silica (SiO2) (space group #141), -1.6% strain applied along the [100] axis; SevenNet-0+D3(BJ) (machine-learned potential); lowest zone-center optical phonon frequency (negative if imaginary): 303.6 1/cm